Compound, Space group, Case, Theory, Calculated smallest direct gap [eV]
(100) tetragonal Cs2CuAuBr6 surface, "I4/mmm, No. 139", thickness t = 7.5 Å, HISS+SOC, 2.457
triclinic LuMoO4Cl, "P-1, No. 2", -, r2SCAN+SOC, 3.481
(11-20) hexagonal Ca2Cu2AsSb surface, "P-6m2, No. 187", thickness t = 6.4 Å, r2SCAN, 0.633
(010) orthorhombic dilithium oxide surface, "Pnma, No. 62", thickness t = 7.7 Å, HSE12s, 4.004